Computed values

C-type yttrium sesquioxide, Y-site Cu ($\mathrm{Cu_{Y}}$), charge +2, spin 1, on the Y site with 6 O at a mean 2.28 Å, about C1 symmetry, nucleus: O with 4 Y at 2.18 to 2.39 Å, 2.76 Å from the atom with the most spin / r2SCAN on HSE06 geometries (remark: a lower, rearranged state exists) / quadrupole coupling eQVzz/h of ¹⁷O -1.68 MHz / net spin on the atom (in its Voronoi cell) 0.127 electrons
Mn occupying a Ni site at the coincidence-site-lattice Σ5 (210)[001] symmetric tilt boundary in fluorite NiSi$_2$, lowest-energy site, one solute atom per 1.30 nm² / DFT (r2SCAN) / shortest Mn-Si distance from the solute 2.31 Å / Bader charge of the Mn solute -0.04 e / Hirshfeld magnetic moment of the Mn solute 0.00 μB / Voronoi volume of the Mn solute 12.2 Å³